First-principles data

1. double perovskite MoLa$_2$LiO$_6$: the RPA on the spins' coupling (on r2SCAN+U's orbitals) (remark: too small to rank the orders) E$_{AFM}$ − E$_{FM}$ (RPA) 1 meV per magnetic atom
2. rhombohedral silver chromium diselenide (AgCrSe$_2$) (space group R3m, #160), u: 1.0: the RPA on the spins' coupling (on r2SCAN+U's orbitals) (remark: too small to rank the orders) E$_{AFM}$ − E$_{FM}$ (RPA) -1 meV per magnetic atom
3. Ni2V2O7 (space group P21/c): the RPA on the spins' coupling (on r2SCAN+U's orbitals) (remark: too small to rank the orders) E$_{AFM}$ − E$_{FM}$ (RPA) -3 meV per magnetic atom
4. tetragonal potassium ozonide (KO$_3$) (space group I4/mcm, #140): RPA, on the try's structure (remark: too small to rank the orders) E$_{AFM}$ − E$_{FM}$ (RPA) 1 meV per magnetic atom
5. perovskite samarium chromite: the RPA on the spins' coupling (on r2SCAN+U's orbitals) E$_{AFM}$ − E$_{FM}$ (RPA) -41 meV per magnetic atom, J$_{RPA}$ for the M–X–M superexchange path -6.8 meV
6. monoclinic Mn$_2$ZrF$_8$·6H$_2$O (space group C2/c, #15): the RPA on the spins' coupling (on r2SCAN+U's orbitals) (remark: too small to rank the orders) E$_{AFM}$ − E$_{FM}$ (RPA) -2 meV per magnetic atom